Calculated properties

Within rigid-ion Morse (force field), MgZnO₂ in Pna2₁, no. 33 is found to have a configurational energy (Pm ordering taken as zero) of -0.618 meV/atom.
Zn₃Hg₅S₈ in Pm, no. 6 was studied in GGA-PBEsol, where its enthalpy of formation equals -0.4 eV/atom.
Ir₂Pt₇ in P3̄1m, no. 162 was studied in SevenNet-0 (machine-learned potential), where its incompressibility equals 258 GPa.
FeGaI₆ in Cm, no. 8 (at 2 GPa) was studied in HSE06+D3, where its max. atomic spin moment m_s equals 3.791 Bohr magnetons.